Q: What does PBEsol give for wurtzite gallium phosphide (+0.8% strain applied along the [11-20] axis) (remark: doubtful)?
A: The mean high-frequency relative permittivity is 10.42 and the zero-frequency electronic refractive index (directional average) is 3.227.
As measured, unstrained GaP (zincblende, F-43m) has an electronic permittivity of 9 (298 K) and a refractive index of 3.32 (at 299792 nm, at 1 THz).